a-InGaZnO$_{4}$, In atom (bonded to 6 O; 2.63 Å from the defect) at interstitial H (charge -1; as a hydroxyl; nearest metals Zn at 2.4 Å, Zn at 2.5 Å, Zn at 2.6 Å, In at 2.6 Å and Ga at 2.8 Å); HSE06 on r²SCAN geometries (remark: such values missed their lab check, which had only other elements; a learned potential made the glass; it may ionize in a larger cell; metals trap two of the electrons, and in HSE06 such forms are almost never as stable as charge +1); ¹¹⁵In C_Q: 196 MHz